Calculated properties

Formula	Space group	System	Theory	Remark	Result
gaseous InMe(NMe3)	-	name: methyl(trimethylamine)indium	binary-encounter-Bethe (BEB) theory on G0W0 levels//ωB97X-D3(BJ)	not checked against measurements	total electron impact ionisation cross-section at 8 eV 0.529 Å²; total electron impact ionisation cross-section at 10 eV 1.41 Å²; total electron impact ionisation cross-section at 12 eV 2.37 Å²; total electron impact ionisation cross-section at 15 eV 4.44 Å²; total electron impact ionisation cross-section at 20 eV 8.60 Å²; total electron impact ionisation cross-section at 30 eV 14.6 Å²
dried amorphous SiO₂ surface with strained, exposed Si and a free OH density of 1.4 nm⁻²	-	intact adsorbed AlEt3, coverage 0.69 per nm²	r²SCAN on r²SCAN+rVV10 geometries	one small patch, and a learned potential made the glass; the surface is metastable, as it has a lower form; at best metastable, as a reacted form is lower	adsorbate-induced vacuum level shift relative to the adsorbate-free surface 0.26 eV
gas-phase ligand exchange Sc(Me-amd)Cp2 + AlCl3 → Sc(Me-amd)CpCl + AlCpCl2	-	Me-amd: N,N'-dimethylacetamidinate	ωB97X-D3(BJ)	-	Sc–C interatomic distance for the bond that reacts in the first reactant 2.47 Å; Mayer bond order of the reacting Sc-C bond in the first reactant 1.74; Hirshfeld charge of Sc in the first reactant 0.42 e; Al–Cl interatomic distance for the bond undergoing reaction in the second reactant 2.07 Å; Al–Cl Mayer bond order in the second reactant (reacting bond) 1.27; Hirshfeld partial charge on the Al atom of the second reactant 0.54 e
clean Pd(111)	-	C atom (in C6H18N3Si; bonded to 3 H and N; 3.3 Å above the adsorbate-free surface's top heavy atom) of reacted SiH(NMe2)3 (split into C6H18N3Si (on Pd) and H (on Pd)), coverage 0.95 per nm²	PBEsol ΔSCF on r²SCAN+rVV10 geometries	its lab check passed, but had no case like this; other products may be lower	C 1s binding energy (referenced to the Fermi level, calibrated to one measured line) 285.14 eV
amorphous mixed oxide of indium, gallium and zinc in the atomic proportions 3:2:1	-	O atom (neighbours Ga at 1.94 Å (which has 5 O), Zn at 1.94 Å (4 O), In at 2.03 Å (5 O)), defect-free, quenched sample 3, 1 eV broadening, energy scale calibrated to ZnO's measured peak	r²SCAN with a full core hole	such values missed their lab check; a learned potential made the glass	O K-edge XANES onset energy at σ = 0.25 Mb 531.51 eV; O K-edge absorption centroid position in the 528–548 eV window 538.80 eV; O K-edge XAS peak position (1st of 3 peaks) 534.3 eV; E_peak (O K-edge XAS, 2nd of 3 peaks) 536.8 eV; oxygen K-edge NEXAFS peak position (3rd peak out of 3) 538.3 eV
H-terminated GaN(0001)	-	neutral Sn atom on Ga's site, H on three top atoms in four, 1.05 nm² cell	RPBE//r²SCAN+rVV10	r2SCAN+rVV10 missed its lab check; the polar slab has an unscreened field; the reference has a trapped carrier, so it depends on that one's depth	E_seg (atomic layer 5 → covered site in layer 1, negative = favorable) -0.93 eV; surface segregation energy from the fifth atomic layer to a threefold site (negative if favourable) -1.48 eV; segregation energy from the fifth to the third atomic layer (negative if favorable) -0.34 eV
InAs (space group F-43m) doped with 5.6×10²⁰ cm⁻³ Hg occupying 3.12% of the In sublattice	-	periodic array of neutral dopants, at the undoped r2SCAN+rVV10 lattice	r2SCAN	not checked against measurements	spin-orbit correction to the Fermi level's depth below the valence band maximum of the undoped host with rigid bands at the same hole density 0.095 eV
CuAl₂	I4/mcm, No. 140	O-S interstitial pair, θ phase structure, 96-site supercell, 2.84 Å apart, sharing 2 host neighbours, O beside 4 Al, S beside 4 Al	RPBE on rescaled r²SCAN geometries	not checked against measurements; the lone S has another site of nearly the same energy; may not be converged with the k-mesh	binding energy E_b (positive values indicate an attractive interaction) 0.099 eV
amorphous Al2O3 with 7.2 OH per nm²	-	surface Al atom (bonded to 4 O, and to N of the adsorbate; 1.7 Å below the adsorbate-free surface's top heavy atom) beside intact adsorbed ZrCp(NMe2)3, coverage 0.45 per nm²	PBEsol ΔSCF on r²SCAN+rVV10 geometries	its lab check passed, but had no case like this; one small patch, and a learned potential made the glass; the surface is metastable, as it has a lower form; at best metastable, as a reacted form is lower; a bond of the surface opens	XPS chemical shift of Al 2p3/2 from the substrate component 0.27 eV
BN	F-43m	C on B's site next to a vacancy of B, charge +1, spin 3/2, about Cs symmetry, nucleus: N with 3 B at 1.52 to 1.53 Å, 2.81 Å from the atom with the most spin, mean of 2 alike	HSE06	-	smallest-magnitude principal value of the ¹⁴N hyperfine tensor 5.08 MHz; ¹⁴N A-tensor eigenvalue of intermediate magnitude 5.15 MHz; largest-magnitude principal value of the ¹⁴N hyperfine tensor 39.9 MHz; part of the ¹⁴N hyperfine constant a_iso due to core-electron spin polarization -11.7 MHz
WO₃	P2₁/c, No. 14	Ir_W	DD-RSH-CAM	-	d_min(Ir–O), q = -1 1.74 Å; off-center distance of the Ir dopant, charge state -1 0.20 Å; d_min(Ir–O), q = -3 1.93 Å; off-center distance of the Ir dopant, charge state -3 0.20 Å
amorphous phase of InGaZnO₄ (3 K/ps quench)	-	O atom (bonded to 2 Ga and 1 Zn; 3.11 Å from the defect) at an O vacancy holding one H (charge -1; as H on metal; the missing O was bonded to 1 In, 1 Ga and 1 Zn; nearest metals Ga at 1.6 Å, In at 1.9 Å, Zn at 1.9 Å, Ga at 3.2 Å and In at 3.5 Å)	r2SCAN	such values missed their lab check; a learned potential made the glass; metals trap two of the electrons, and in HSE06 such forms are almost never as stable as charge +1; includes a lasting rearrangement of the glass; the sign means little, as η is near 1	electric quadrupole coupling constant C_Q of the O-17 nucleus -4.98 MHz; η_Q 0.94
gaseous SiCpCl3	-	name: trichloro(cyclopentadienyl)silane	G0W0@ωB97X-D3(BJ)//ωB97X-D3(BJ)	-	IE of occupied level 1, numbered from the top with degenerate levels merged 8.9 eV; IE of occupied level 2, numbered from the top with degenerate levels merged 10.6 eV; IE of occupied level 3, numbered from the top with degenerate levels merged 11.7 eV; IE of occupied level 4, numbered from the top with degenerate levels merged 12.1 eV; IE of occupied level 5, numbered from the top with degenerate levels merged 12.2 eV; IE of occupied level 6, numbered from the top with degenerate levels merged 12.7 eV
amorphous InGaO_x (In/Ga = 1/2)	-	In atom (bonded to 5 O; 3.85 Å from the defect) at interstitial H (charge -1; as a hydroxyl; nearest metals Ga at 2.5 Å, Ga at 2.6 Å, In at 2.7 Å, In at 3.2 Å and Ga at 3.2 Å)	HSE06 on r²SCAN geometries	such values missed their lab check, which had only other elements; a learned potential made the glass; metals trap two of the electrons, and in HSE06 such forms are almost never as stable as charge +1; the sign means little, as η is near 1	quadrupole coupling constant C_Q of ¹¹⁵In -109 MHz
MoOCl₄_ads + H_ads → MoOCl₃_ads + HCl_ads on mixed Mo/Si-terminated tetragonal MoSi₂(110)	-	-	harmonic transition-state theory on optB88-vdW//rev-vdW-DF2	the same calculation in rev-vdW-DF2 missed its lab check on barriers	common logarithm of the rate constant of the forward reaction in s⁻¹ per site, at 200 °C and unit coverages -0.7; common logarithm of the rate constant of the forward reaction in s⁻¹ per site, at 300 °C and unit coverages 1.7; common logarithm of the rate constant of the forward reaction in s⁻¹ per site, at 400 °C and unit coverages 3.5; log10 of the reverse reaction rate per site in s⁻¹ at unit coverages and 300 °C 5.8
monoclinic ZrO₂	-	Ga_Zr-Ta_Zr complex, charge -1, spin 1/2, about C1 symmetry, nucleus: O with 1 Ta at 2.02 Å and 2 Zr at 2.11 to 2.15 Å, 2.02 Å from the atom with the most spin	r²SCAN on HSE06 geometries	-	quadrupolar coupling constant χ of oxygen-17 -1.36 MHz; Voronoi spin population of the atom 0.023 electrons
fluorinated (010)-oriented beta-phase Ga₂O₃, fluorine areal density 11.6×10¹⁴ cm⁻²	-	ligand transfer F* + CH3COCl → Cl* + CH3COF, which hands Cl to a top Ga atom (originally bonded to 3 F and 2 O), 1.37 nm² cell	HSE06-D3(BJ)//r²SCAN+rVV10	r2SCAN+rVV10 missed its lab check on barriers; a lower path may exist; a more strongly bound state lies off this path; the barrier may be largely the molecule's release from another site; the ligand ends on another atom; the saddle covers only part of the step; the surface is metastable, as it has a lower form	overall activation energy with desorption included, taken as the largest climb from any state to a later one 0.49 eV
sinoite (Si₂N₂O)	-	Cu_Si, net spin 3 μB at charge 0 and 2 μB at charge -1	HSE06	-	acceptor ionization energy (-/0) 1.14 eV; transition level ε(-/0) measured down from the CBM 5.46 eV
reaction Pt(CH3)3(Cp)* → Pt(CH2)(CH3)2(Cp)* + H* on Si-terminated PtSi(011) (axes b < a < c) precovered with 2.5 H per nm²	-	1.58 nm² cell	rev-vdW-DF2	this method missed its lab check on clean surfaces' barriers; any barrier to entering the layer is left out	E_a,app (from the gas-phase reactant) 0.16 eV
amorphous GaZnO_x (Ga/Zn = 1/2)	-	Ga atom (bonded to 4 O at 1.80 to 1.87 Å), defect-free, quenched sample 7	r2SCAN	such values missed their lab check; a learned potential made the glass	gallium-71 quadrupolar coupling C_Q 14.7 MHz; η_Q 0.67
TiSi	Pnma, No. 62	Re diffusion via vacancies, on Ti's site, paired with a vacancy of Ti, axes b < c < a	RPBE on r²SCAN geometries	the same calculation in r2SCAN missed its lab check	Q at fixed vacancy concentration 2.84 eV
clean Ni(111)	-	ordered monolayer of the thiol C12H10S (R-SH → RS* + ½ H2, R = biphenyl-4-yl), 3.21 molecules per nm², 1 per cell	r²SCAN+rVV10 on rev-vdW-DF2 geometries	not checked against measurements; uncertain by about 0.2 μB	change in slab spin moment due to the molecular overlayer (ferromagnetic state) -0.5 μB per molecule
Pt	Fm-3m	Zr on Pt's site at the 1/2⟨110⟩ 60° dislocation, Burgers vector 1/2⟨110⟩, line along ⟨110⟩, glide plane (111), one defect per 8.3 Å of line	r²SCAN on PBEsol geometries	this method missed its lab check in other metals	defect–dislocation interaction energy, with attraction counted as positive 0.25 eV
ligand exchange in water (C₂H₈N₂ + [Co(C₂H₈N₂)(H₂O)₄]³⁺ ⇌ [Co(C₂H₈N₂)₂(H₂O)₂]³⁺ + 2 H₂O)	-	ligand, in any protonation state: ethylenediamine	ωB97M-V/SMD//B3LYP-D4 with no outer waters	this method missed its lab check; the method's mean absolute error on like measurements is 9.3 log units	log₁₀ K_bind (25 °C) 24.4; standard Gibbs free energy of reaction at 25 °C -139.1 kJ/mol
SiH₂Cl₂ adsorbed on the Si-terminated (111) face of NiSi₂ after preadsorption of 1.7 PF₃ species per nm²	-	1.15 nm² cell	optB88-vdW//rev-vdW-DF2	the same calculation in rev-vdW-DF2 missed its lab check on clean surfaces; an adsorbed state may be short-lived	ΔE_ads (negative for stable adsorption) -0.53 eV; shift in adsorption energy vs. the clean surface (positive if weaker) -0.08 eV
short-circuited metal-ferroelectric-metal capacitor with (001)-oriented Pca21 Hf₀.₅Zr₀.₅O₂ and RuAl(110) electrodes	-	8 cation planes thick, ordered alloy, CsCl-type RuAl strained to fit the film, abrupt single-domain model, polarization counted from cubic fluorite, with 1 O added for each outermost cation at its top interface	PBEsol on r²SCAN+rVV10 geometries	not checked against measurements; an electrode reconstructed	change in mean electron barrier of both interfaces on polarization reversal (P_up − P_down) -0.11 eV; energy per unit area for upward polarization relative to downward -0.34 J m-2
Ni₃Si	Pm3̄m, No. 221	V_Ni–Ar complex, Ar next to 11 Ni and 1 Si, one Si atom moved from its own site to a site of Ni	PBEsol on rescaled r²SCAN geometries	not checked against measurements; the lowest interstitial has a host atom off its site, which may take a high barrier to reach; in the undisturbed crystal it would dissolve less, bind to vacancies more strongly and perhaps move faster; the small cell strains the interstitial, raising its energy	interstitial Ar–vacancy binding energy without zero-point correction (positive = attractive) 4.81 eV; zero-point-corrected vacancy binding energy E_bind of interstitial Ar (ZPE from r2SCAN, positive when binding is favorable) 4.81 eV
F-43m phase of BAs with Te-for-As substitution at 6.25% of the As positions (doping level 2.3×10²¹ cm⁻³)	-	periodic array of neutral dopants, at the undoped r2SCAN lattice, no spin-orbit coupling	HSE06 on r²SCAN geometries	not checked against measurements	doping-induced valence band edge shift (aligned at the host cores) -0.098 eV; valence-band-edge spectral weight after doping 99 %; tellurium character of the valence band edge 4.4 %; shift of the conduction band minimum on doping, referenced to the host atomic cores -0.211 eV; fraction of spectral weight preserved at the conduction band edge 99 %; Te character of the CBM 9.5 %
5-coordinate surface site on α-AlF₃(011̄2)	-	reaction Al(tfac)3* → Al vacancy + Al(tfac)3(g) (tfac = trifluoroacetylacetonate) at a top Al atom (originally bonded to 5 F), 1.92 nm² cell	rev-vdW-DF2//r²SCAN+rVV10	not checked against measurements; a state may be metastable; crowded by its periodic images	E_des of the etch product 2.72 eV
elementary step N₂O* → NO* + N* on CH₂CHCH₂-covered Ru(0001) with 2.9 preadsorbed CH₂CHCH₂ per nm²	-	1.02 nm² cell	harmonic transition-state theory on optB88-vdW//rev-vdW-DF2	the same calculation in rev-vdW-DF2 missed its lab check on clean surfaces' barriers	log10(k_1/s⁻¹), forward step, T = 200 °C 12.0; log10(k_1/s⁻¹), forward step, T = 300 °C 12.2; log10(k_1/s⁻¹), forward step, T = 400 °C 12.3; log10 of the reverse reaction rate per site in s⁻¹ at unit coverages and 300 °C -5.3; log10 γ (reaction probability per gas-phase collision with the surface, no blocking by the layer, 300 °C) 0.0
intermediate in the aqueous oxidation of the Si-Ge bond of Si(OH)2F-GeH3 (a cluster model of SiGe) by peracetic acid	-	3 further explicit waters, etchant at 1 mol/L, multistep oxidation; at this point: adduct	ωB97M-V/SMD//B3LYP-D4	-	Wiberg bond index of the Si–Ge bond to the leaving group 0.82; q_IAO(central Si) 1.61 e; intrinsic atomic orbital (IAO) charge of the departing germanium 0.11 e
MgF2(110)	-	ligand transfer F* + BCl3 → Cl* + BFCl2, which hands Cl to a top Mg atom (originally bonded to 5 F), 1.58 nm² cell	ωB97M-V//r²SCAN+rVV10	not checked against measurements	most strongly bound state energy found, relative to the isolated reactants -1.25 eV